formula	space group	case	method	remark	energy relative to the ferromagnetic start [meV per V atom]
VNbTaO6	P42nm	↑↓↑↓ spin stacking of (001) planes	rSCAN	doubtful: it includes the strain energy of another functional's geometry	5.98
Sr2VNbO6	C2/m	↑↓↑↓ spin stacking of (010) planes	hybrid DFT (HSE06)	doubtful: it includes the strain energy of another functional's geometry	-81.51
Ta5VPt2	P-4m2	↑↓↑↓ spin stacking of (001) planes	DFT (r2SCAN)	doubtful: it includes the strain energy of another functional's geometry	44.60
WV2S2Se4	P3m1	spins alternating (11-20) planes	SCAN+rVV10	doubtful: it includes the strain energy of another functional's geometry	104.4
VSe2	P-3m1	spins alternating (10-10) planes	vdW-DF-C09	doubtful: it includes the strain energy of another functional's geometry	9.25